Simulation summary

the decomposition of surface-bound MoO2Cl2 to surface-bound MoO2Cl and Cl on Mo(110) with 10.7 coadsorbed O atoms per nm² (slab cell with a surface area of 1.12 nm²) was studied in RPBE//rev-vdW-DF2 (remark: the layer has a lower arrangement that the search missed; the saddle has no imaginary mode on a rigid slab; the layer rearranges into a higher form than its reference, and a lower one may exist; DFT didn't follow the whole path), where its energy of the transition state relative to the gas-phase reactant equals -0.48 eV and its energy of the transition state less that on the clean surface, both relative to the gas equals 1.91 eV.